First-principles data

NiMg2O4 (space group #74) by r²SCAN+U => elastic tensor component C44 93.4 GPa, elastic tensor component C55 102 GPa, elastic tensor component C66 36.9 GPa
Ti2Ni3Pd3 (space group Pmmm) by DFT-r2SCAN => bare intraband plasma frequency ħω_p 2.28 eV, minimum Drude plasma frequency over polarization directions 2.17 eV, lowest-energy plasmon 10.55 eV, opaque-surface solar absorptance α_sol 36 %, VLT (10 nm film) 8 %, width of the energy range where the principal components of Re ε differ in sign 0.00 eV
Pt2Ni3Mn2 (space group #12) by DFT-r2SCAN => Drude plasma frequency 2.45 eV, root mean square (RMS) electron velocity on the Fermi surface 2.05 ×10⁵ m/s, ρλ 19.1 ×10⁻¹⁶ Ω m², minimum unscreened plasma frequency 2.35 eV, highest plasma frequency ωp in any direction 2.56 eV, ρ × λ (best axis) 17.0 ×10⁻¹⁶ Ω m²
Cu2MgLa (space group #194) by DFT-r2SCAN => mean Bader charge on lanthanum atoms 1.26 e, mean Bader charge on magnesium atoms 1.37 e, mean Bader charge on copper atoms -1.32 e